| Formula | Symmetry | Functional | Remark | Result |
|---|---|---|---|---|
| orthorhombic ScGaTe2Se | Cmc21 | r2SCAN+rVV10 | - | D_calc 5.15 g/cc; energy relative to the most stable decomposition products 41 meV/atom; E_coh 4.04 eV per atom |
| ZnGaCN3 | Cc | r2SCAN+rVV10 | - | formation energy -0.3 eV per atom |
| hexagonal FeTi3N2 | P63/mmc | PBEsol | the magnetic order is undecided | maximum atomic magnetic moment μ_max 1.04 μB; saturation magnetisation μ_0M_s 0.00 T; abs((N_↑ − N_↓)/(N_↑ + N_↓)) at EF 0.00 %; FM stabilisation energy against the most favourable competing order -1 meV per magnetic atom |
| tetragonal Mn2NbO6 | P42nm | r2SCAN+U | - | compression modulus 208 GPa |